| formula | case | functional | remark | result |
|---|---|---|---|---|
| am-InGaZnO4 | O atom (of a hydroxyl; neighbours In at 2.12 Å (which has 6 O), In at 2.12 Å (6 O); H at 0.963 Å; 0.96 Å from the defect) at an O vacancy holding two H (charge +2; as one H on metal and a hydroxyl; the missing O was bonded to 2 Ga and 1 Zn; nearest metals Ga at 1.8 Å, Ga at 1.9 Å, Zn at 2.5 Å, Zn at 3.9 Å and Ga at 3.9 Å) | r2SCAN | not checked against measurements; a learned potential made the glass; without the cell's charged background, about 0.2 eV higher per unit of positive charge; with the core hole its sign may differ | initial-state O 1s binding-energy shift (relative to its element's mean in the defect-free film) -0.11 eV; initial-state O 1s binding-energy shift (relative to the same atom without the defect) 0.68 eV |
| amorphous Ga-Zn-O with Ga:Zn = 2:1 | O atom (bonded to 2 Ga and 1 Zn; 2.85 Å from the defect) (the higher in shift of 2 such) at an O vacancy holding two H (charge 0; as two H on metals; the missing O was bonded to 3 Ga; nearest metals Ga at 1.6 Å, Ga at 2.2 Å, Ga at 3.1 Å, Zn at 3.2 Å and Ga at 3.3 Å) | r2SCAN | not checked against measurements; a learned potential made the glass; with the core hole its sign may differ | initial-state O 1s binding-energy shift (relative to its element's mean in the defect-free film) 0.26 eV; initial-state O 1s binding-energy shift (relative to the same atom without the defect) 0.00 eV |
| amorphous phase of In-Ga-Zn-O with 1:2:1 cation stoichiometry | O atom (bonded to 4 Ga; to 3 Ga without the defect; 3.43 Å from the defect) at an O vacancy (charge +2; the missing O was bonded to 2 Ga and 1 Zn; nearest metals Zn at 2.2 Å, Ga at 2.3 Å, Ga at 2.6 Å, Zn at 3.3 Å and Zn at 3.5 Å) | r2SCAN | not checked against measurements; a learned potential made the glass; without the cell's charged background, about 0.2 eV higher per unit of positive charge; with the core hole its sign may differ | initial-state O 1s binding-energy shift (relative to its element's mean in the defect-free film) 0.46 eV; initial-state O 1s binding-energy shift (relative to the same atom without the defect) 0.14 eV |
| amorphous In-Ga-O with In:Ga = 1:2 | interstitial H (charge +1) | r2SCAN | not checked against measurements; a learned potential made the glass; without the cell's charged background, about 0.2 eV higher per unit of positive charge; with the core hole its sign may differ; some sites include a lasting rearrangement of the glass | initial-state O 1s binding-energy shift (averaged over the O other than a hydroxyl's within 4 Å of the defect, relative to the same atoms without it, mean over 8 sites) 0.08 eV; initial-state O 1s binding-energy shift (averaged over the O other than a hydroxyl's within 4 Å of the defect, relative to the same atoms without it, lowest of 8 sites) -0.01 eV; initial-state O 1s binding-energy shift (averaged over the O other than a hydroxyl's within 4 Å of the defect, relative to the same atoms without it, highest of 8 sites) 0.20 eV |
| amorphous phase of In-Ga-Zn-O with 2:2:1 cation stoichiometry | O atom (bonded to 2 In and 1 Zn; to 3 In and 1 Zn without the defect; 1.81 Å from the defect) at interstitial H (charge -1; as a hydroxyl; nearest metals In at 2.5 Å, Zn at 2.5 Å, In at 2.9 Å, Zn at 3.0 Å and In at 3.2 Å) | r2SCAN | not checked against measurements; a learned potential made the glass; metals trap two of the electrons, and in HSE06 such forms are almost never as stable as charge +1; includes a lasting rearrangement of the glass; without the cell's charged background, about 0.2 eV higher per unit of positive charge; with the core hole its sign may differ | initial-state O 1s binding-energy shift (relative to its element's mean in the defect-free film) -0.58 eV; initial-state O 1s binding-energy shift (relative to the same atom without the defect) -0.58 eV |
| amorphous phase of In-Ga-Zn-O with 1:3:2 cation stoichiometry | O atom (bonded to 1 In and 2 Ga; 3.49 Å from the defect) at an O vacancy (charge +2; the missing O was bonded to 1 In and 2 Ga; nearest metals Ga at 2.2 Å, In at 2.6 Å, Ga at 3.0 Å, Zn at 3.4 Å and In at 3.5 Å) | r2SCAN | not checked against measurements; a learned potential made the glass; includes a lasting rearrangement of the glass; without the cell's charged background, about 0.2 eV higher per unit of positive charge; with the core hole its sign may differ | initial-state O 1s binding-energy shift (relative to its element's mean in the defect-free film) 0.13 eV; initial-state O 1s binding-energy shift (relative to the same atom without the defect) -0.11 eV |
| amorphous phase of In-Ga-Zn-O with 5:1:6 cation stoichiometry | O atom (bonded to 1 Ga and 3 Zn; to 1 Ga and 2 Zn without the defect; 3.95 Å from the defect) at interstitial H (charge -1; as a hydroxyl; nearest metals Zn at 2.4 Å, Zn at 2.5 Å, Zn at 2.5 Å, Ga at 2.7 Å and In at 2.8 Å) | r2SCAN | not checked against measurements; a learned potential made the glass; it may ionize in a larger cell; metals trap two of the electrons, and in HSE06 such forms are almost never as stable as charge +1; includes a lasting rearrangement of the glass; without the cell's charged background, about 0.2 eV higher per unit of positive charge; with the core hole its sign may differ | initial-state O 1s binding-energy shift (relative to its element's mean in the defect-free film) 0.29 eV; initial-state O 1s binding-energy shift (relative to the same atom without the defect) 0.49 eV |
| amorphous phase of In-Ga-Zn-O with 1:1:4 cation stoichiometry | O atom (bonded to 4 Zn; to 3 Zn without the defect; 3.77 Å from the defect) at interstitial H (charge +1; as a hydroxyl; nearest metals Zn at 2.3 Å, Zn at 2.4 Å, Zn at 2.4 Å, Zn at 2.6 Å and Zn at 2.7 Å) | r2SCAN | not checked against measurements; a learned potential made the glass; includes a lasting rearrangement of the glass; without the cell's charged background, about 0.2 eV higher per unit of positive charge; with the core hole its sign may differ | initial-state O 1s binding-energy shift (relative to its element's mean in the defect-free film) -0.35 eV; initial-state O 1s binding-energy shift (relative to the same atom without the defect) 0.16 eV |
| amorphous In-Ga-Zn oxide (In:Ga:Zn = 1:4:1) | O atom (bonded to 3 Ga and 1 Zn; 2.79 Å from the defect) at interstitial H (charge +1; as a hydroxyl; nearest metals Ga at 2.3 Å, Zn at 2.5 Å, Ga at 2.5 Å, Ga at 2.5 Å and Zn at 2.8 Å) | r2SCAN | not checked against measurements; a learned potential made the glass; without the cell's charged background, about 0.2 eV higher per unit of positive charge; with the core hole its sign may differ | initial-state O 1s binding-energy shift (relative to its element's mean in the defect-free film) 1.40 eV; initial-state O 1s binding-energy shift (relative to the same atom without the defect) 0.11 eV |
| amorphous phase of In-Ga-Zn-O with 10:1:1 cation stoichiometry | O atom (bonded to 3 In; to 3 In and 1 Zn without the defect; 4.00 Å from the defect) at interstitial H (charge +1; as a hydroxyl; nearest metals Ga at 2.4 Å, In at 2.6 Å, In at 2.9 Å, In at 3.1 Å and In at 3.3 Å) | r2SCAN | not checked against measurements; a learned potential made the glass; includes a lasting rearrangement of the glass; without the cell's charged background, about 0.2 eV higher per unit of positive charge; with the core hole its sign may differ | initial-state O 1s binding-energy shift (relative to its element's mean in the defect-free film) -0.46 eV; initial-state O 1s binding-energy shift (relative to the same atom without the defect) 0.06 eV |
| amorphous phase of In-Ga-Zn-O with 1:1:2 cation stoichiometry | O atom (bonded to 1 In, 1 Ga and 2 Zn; 2.84 Å from the defect) at an O vacancy holding one H (charge +1; as H on metal; the missing O was bonded to 1 Ga and 2 Zn; nearest metals Ga at 1.8 Å, Zn at 2.0 Å, Zn at 2.5 Å, Zn at 3.5 Å and Zn at 3.7 Å) | r2SCAN | not checked against measurements; a learned potential made the glass; without the cell's charged background, about 0.2 eV higher per unit of positive charge; with the core hole its sign may differ | initial-state O 1s binding-energy shift (relative to its element's mean in the defect-free film) 0.30 eV; initial-state O 1s binding-energy shift (relative to the same atom without the defect) 0.10 eV |
| amorphous In-Zn-O with In:Zn = 1:2 | O atom (bonded to 2 In and 2 Zn; 3.92 Å from the defect) at interstitial H (charge -1; as a hydroxyl; nearest metals Zn at 2.3 Å, Zn at 2.4 Å, Zn at 2.5 Å, In at 2.8 Å and Zn at 3.0 Å) | r2SCAN | not checked against measurements; a learned potential made the glass; metals trap two of the electrons, and in HSE06 such forms are almost never as stable as charge +1; without the cell's charged background, about 0.2 eV higher per unit of positive charge; with the core hole its sign may differ | initial-state O 1s binding-energy shift (relative to its element's mean in the defect-free film) 0.38 eV; initial-state O 1s binding-energy shift (relative to the same atom without the defect) -0.05 eV |
| amorphous In-Zn-O with In:Zn = 5:1 | O atom (bonded to 3 In and 1 Zn; 2.96 Å from the defect) at an O vacancy (charge 0; the missing O was bonded to 3 In; nearest metals In at 1.9 Å, In at 2.5 Å, In at 2.5 Å, In at 3.1 Å and In at 3.3 Å) | r2SCAN | not checked against measurements; a learned potential made the glass; it may ionize in a larger cell; with the core hole its sign may differ | initial-state O 1s binding-energy shift (relative to its element's mean in the defect-free film) 0.11 eV; initial-state O 1s binding-energy shift (relative to the same atom without the defect) 0.18 eV |
| amorphous phase of In-Ga-Zn-O with 2:1:2 cation stoichiometry | O atom (bonded to 1 In, 1 Ga and 1 Zn; 3.31 Å from the defect) at an O vacancy holding one H (charge +1; as H on metal; the missing O was bonded to 1 In, 1 Ga and 2 Zn; nearest metals Zn at 2.0 Å, Zn at 2.0 Å, Ga at 2.2 Å, In at 2.9 Å and Zn at 3.1 Å) | r2SCAN | not checked against measurements; a learned potential made the glass; includes a lasting rearrangement of the glass; without the cell's charged background, about 0.2 eV higher per unit of positive charge; with the core hole its sign may differ | initial-state O 1s binding-energy shift (relative to its element's mean in the defect-free film) 0.43 eV; initial-state O 1s binding-energy shift (relative to the same atom without the defect) 0.51 eV |
| am-In2O3 | O atom (bonded to 4 In; 2.71 Å from the defect) at an O vacancy holding one H (charge +1; as H on metal; the missing O was bonded to 4 In; nearest metals In at 2.0 Å, In at 2.1 Å, In at 2.4 Å, In at 2.4 Å and In at 3.7 Å) | r2SCAN | not checked against measurements; a learned potential made the glass; without the cell's charged background, about 0.2 eV higher per unit of positive charge; with the core hole its sign may differ | initial-state O 1s binding-energy shift (relative to its element's mean in the defect-free film) 0.06 eV; initial-state O 1s binding-energy shift (relative to the same atom without the defect) 0.16 eV |
| amorphous In-Ga-O with In:Ga = 1:1 | O atom (bonded to 1 In and 2 Ga; 3.45 Å from the defect) at an O vacancy (charge +2; the missing O was bonded to 1 In and 2 Ga; nearest metals Ga at 1.8 Å, In at 2.3 Å, Ga at 2.7 Å, Ga at 2.8 Å and In at 3.2 Å) | r2SCAN | not checked against measurements; a learned potential made the glass; includes a lasting rearrangement of the glass; without the cell's charged background, about 0.2 eV higher per unit of positive charge; with the core hole its sign may differ | initial-state O 1s binding-energy shift (relative to its element's mean in the defect-free film) -0.04 eV; initial-state O 1s binding-energy shift (relative to the same atom without the defect) -0.12 eV |